Mo3Au5 (Pmm2, No. 25) by AM05 => density of states within about 0.2 eV of the Fermi energy 0.494 states/eV per atom
Cu4Zn3 (Immm, No. 71), under 7.5 GPa by r2SCAN+rVV10 => density of states within about 0.2 eV of the Fermi energy 0.248 states/eV per atom
PtRe2Se2Te4 (P-6m2, No. 187) by rev-vdW-DF2 => density of states within about 0.2 eV of the Fermi energy 0.881 states/eV per atom, near-EF spin polarization 5.77 %, largest local spin magnetic moment μ_spin 0.285 μB
TiMnPdCd (Pmmm, No. 47), +0.75% (010) biaxial strain by DFT (r2SCAN) (remark: doubtful) => density of states within about 0.2 eV of the Fermi energy 0.686 states/eV per atom, average Fermi velocity 3.639 10⁵ m/s, near-EF spin polarization -22.87 %, largest local spin magnetic moment μ_spin 3.250 μB
CaInVF6 (P312, No. 149), [0001] axis strained uniaxially by +2% by TASK => density of states within about 0.2 eV of the Fermi energy 0.923 states/eV per atom, near-EF spin polarization 100 %, largest local spin magnetic moment μ_spin 1.997 μB
Y2AlBN4 (P-6m2, No. 187), using the In2AlBN4 cell parameters by DFT-PBEsol => density of states within about 0.2 eV of the Fermi energy 0.481 states/eV per atom
NpPd2Si2 (I4/mmm, No. 139), +3.6% (110) biaxial strain by AM05 (remark: not the ground state) => density of states within about 0.2 eV of the Fermi energy 1.972 states/eV per atom, near-EF spin polarization 73.74 %, largest local spin magnetic moment μ_spin 3.563 μB
ZrTaSnS6 (Cm, No. 8), -1% (001) biaxial strain by r2SCAN+D3(BJ) => density of states within about 0.2 eV of the Fermi energy 0.236 states/eV per atom, total energy per atom referenced to zero strain 1.309 meV/atom, mean biaxial stress (tension positive) -0.904 GPa